| formula | symmetry | functional | remark | formation energy [eV/atom] |
|---|---|---|---|---|
| AgLaO3 | Ama2, no. 40 | SevenNet-l3i5 (machine-learned potential) | - | -1.8 |
| TiSn2S3Se3 | R3, no. 146 | rVV10 | - | -0.6 |
| MgSr3O4 | Cmmm, no. 65 | MACE-MPA-0 (machine-learned potential) | - | -2.7 |
| IrCdRbCl6 | P312, no. 149 | HSE06 hybrid DFT | - | -1.2 |
| Pd2SrSiAs | I4mm, no. 107 | MS1 | - | -0.8 |
| PdSrAs | P63/mmc, no. 194 | MS-B86bl | - | -1.0 |
| Ga2AuMgBa | Imm2, no. 44 | DFT-LDA | - | -0.6 |
| GaPSSe3 | P1, no. 1 | PET-OMat-S+D3(BJ) (machine-learned potential) | - | -0.3 |
| WIr3O8 | Immm, no. 71 | BLYP | doubtful: it includes the strain energy of another functional's geometry | -1.2 |
| Pb4SnSe2Te3 | R3m | TM | doubtful: it includes the strain energy of another functional's geometry | -0.4 |
| CaTlO6Br | P312 | GAM | - | -0.4 |
| PoAl2S4 | I4/m, no. 87 | TM | - | -0.8 |
| CuAg5 | Pmmm, no. 47 | MACE-MPA-0 (machine-learned potential) | - | 0.1 |
| TaRu5Al4 | P4/mmm | HSE06 hybrid DFT | - | -0.9 |
| Ni3Mo | Pm-3n, no. 223 | r2SCAN meta-GGA | - | 0.0 |
| In2C | P63/mmc, no. 194 | r2SCAN meta-GGA | - | 0.7 |
| V2TiScP2 | I4mm, no. 107 | PET-OMAD-S (machine-learned potential) | - | -1.1 |
| BaCaCu4In2 | Pmm2 | DFT-LDA | doubtful: it includes the strain energy of another functional's geometry | -0.2 |
| ScLuGe2 | Amm2, no. 38 | MS-B86bl | doubtful: it includes the strain energy of another functional's geometry | -0.8 |
| Cu3Ru | Pmmm, no. 47 | DFT (PBEsol) | - | 0.2 |
| copper tantalum selenide | P-43m, no. 215 | r2SCAN meta-GGA | - | -0.4 |
| strontium aluminum niobate | I4/m, no. 87 | HSE06 hybrid DFT | doubtful: it includes the strain energy of another functional's geometry | -3.2 |
| GeSi4C5 | Cm | HSE06 hybrid DFT | - | 0.7 |
| Na2Cs2STe | P4mm, no. 99 | DFT (PBEsol) | - | -1.0 |